DFT results

According to LAK on r2SCAN geometries, an O atom (bonded to 3 In and 1 Ga; 3.41 Å from the defect) at an O vacancy (charge +2; the missing O was bonded to 1 In and 2 Zn; nearest metals Zn at 2.0 Å, In at 2.0 Å, Zn at 2.1 Å, Ga at 3.5 Å and In at 3.7 Å) in amorphous 1:2:1 indium-gallium-zinc oxide (remark: such values missed their lab check; a learned potential made the glass; includes a lasting rearrangement of the glass; the sign means little, as η is near 1) has a quadrupole coupling C_Q of ¹⁷O of -2.18 MHz.